DFT results

## amorphous InGaZnO4 (cooled at 3 K/ps), O atom (neighbours Ga at 1.82 Å (which has 4 O), Ga at 1.86 Å (4 O), In at 2.23 Å (6 O)), defect-free, quenched sample 4, 1 eV broadening, energy scale calibrated to ZnO's measured peak
LAK with a full core hole on r²SCAN geometries results
remark: not checked against measurements; a learned potential made the glass
cross section at the 1st of 4 maxima in the O K-edge NEXAFS spectrum: 0.85 Mb
absolute height of the 2nd of 4 peaks in the oxygen K-edge absorption spectrum: 0.86 Mb
O K-edge NEXAFS cross section at the 3rd of 4 maxima: 0.87 Mb
O K-edge XAS intensity at the top of peak 4 of 4 (as a cross section): 0.35 Mb